Simulation summary

| crystal | system | theory | remark | relative contribution of the named vibration to the band [%] |
|---|---|---|---|---|
| hydrogen-terminated silicon (100)-(2×1) with one hydrogen atom at each end of every dimer | band of the bend of CH bonded to two C and Hf (mixed with the C-C stretch of CH bonded to two C and Hf; the highest in wavenumber of 6 such; 2 modes per cell) at the reacting site after the step Si-H* + HfCp(NMe2)3 → Si-Hf(C5H5)(NMe2)2* + HNMe2, 1.2 nm² surface cell | r2SCAN+rVV10 | the product may have lower forms | 53 |
| α-cristobalite SiO2(101) with 4.9 single silanols per nm² | band of the bend of OH bonded to Si (mixed with the Si-O stretch of OH bonded to Si; motion of the slab's own bonds; the lower in wavenumber of 2 such; 4 modes per cell) at the reacting site before the step O-MoOCl3* + H2O → O-MoOCl2(OH)* + HCl (earlier: MoOCl4 binds at O-H and loses Cl as HCl), 1.6 nm² cell | r2SCAN+rVV10 | - | 61 |